DFT results

When Sn-doped SrTiO3 perovskite (5 Sn replacing Ti per 8 f.u.) (one special quasirandom structure, stress-free, space group P1, pseudo-cubic axes ordered a ≤ b ≤ c) is calculated with DFT-LDA (remark: the same calculation in r2SCAN+rVV10 missed its lab check; the cell is polar, so this may be a frozen ferroelectric's response; omits the quantum motion that keeps real SrTiO3 non-polar), the soft-mode fraction of the ionic dielectric constant along a is 0.12.

We ran r²SCAN+rVV10 on Ruddlesden-Popper Ba3Hf2O7 (stress-free, space group I4/mmm, the ideal Ruddlesden-Popper cell's axes a ≤ b) (remark: this method missed its lab check) and found that its soft-mode fraction of the ionic dielectric constant along a is 0.36 and its fraction of the b-axis ionic permittivity due to the soft mode is 0.36.